First-principles data

- Ba2PtNiO6 (Fm-3m): AM05 net magnetic moment μ 0.41 μB/atom
- La3B2C2N2 (C2/m, #12), +0.5% biaxial strain in the (100) plane: r²SCAN cell length a 13.02 Å, b-axis lattice constant 3.825 Å, lattice parameter c 6.713 Å, D_calc 5.649 g/cm³, mean NN distance 1.802 Å, shortest La–X distance (X in the first shell) 2.577 Å